DFT results

compound	symmetry	case	functional	remark	result	measured
PdPt3Ge2Si2	Pm	-	PBEsol	-	mean separation ⟨d⟩ between platinum and its 10 closest neighbors 2.695 Å; mean separation ⟨d⟩ between palladium and its 10 closest neighbors 2.705 Å	-
ZrNi4As2	P42/mnm	(001) surface, 9.3 Å film	r2SCAN	-	mean density of states in a window of roughly ±0.2 eV centred on EF 0.771 states/eV per atom	-
Na2Te	Fm-3m	(110) surface, 10.2 Å film	HSE06@PBE	-	calculated Eg 2.86 eV	-
ordered In0.25Ga0.5Al0.25Sb	R3m	neutral point defect In(i), 32-atom cell	PBEsol	-	calculated HOMO-LUMO gap 0.000 eV	-
ordered In0.5Ga0.5As0.5Sb0.5(100) surface	Pmm2	10.9 Å film	LDA	doubtful: it includes the strain energy of another functional's geometry	E_surf 0.56 J m⁻²	-
Ge4ZrNbTi2O16	I222	-	HSE06	-	magnetic moment per atom 0.04 μ_B/atom	-
β-RuP4	P-1	Co substituting for Ru (site 1 of 2), 1 in 6	PBEsol	-	calculated largest Eg near the Fermi energy 0.340 eV; calculated HOMO-LUMO gap 0.042 eV	undoped RuP4 (h, triclinic, P-1): band gap = 0.64 eV (powder, 400 to 550 K, thermal gap, twice the resistivity activation energy, resistivity vs temperature)
MgZnHF3(110) surface	Cmcm	13.5 Å film	PBEsol	-	conduction band minimum below the vacuum level 2.67 eV	-
SnPtS2TeSe	-	sheet	LDA	-	ΔE_mix vs. isostructural 2D SnPtS2Se2 and 2D SnPtS2Te2 1.962 meV per atom	-
Ge5Si	P21	point defect Mn(Si), 1 in 4	HSE06	doubtful: the moment doesn't fit the electron count, so bands are partly filled on this k-mesh	calculated HOMO-LUMO gap 0.000 eV; total magnetic moment per cell 3.75 Bohr magnetons; largest local spin magnetic moment μ_spin 3.941 Bohr magnetons	-
YB6(111) surface	Pm-3m	11.7 Å film	PBEsol	-	mean density of states in a window of roughly ±0.2 eV centred on EF 0.118 states/eV per atom	-
HfNbO4	P-4m2	vanadium-on-Hf substitution, 1 in 4	PBE	-	mean density of states in a window of roughly ±0.4 eV centred on EF 0.610 states/eV per atom	-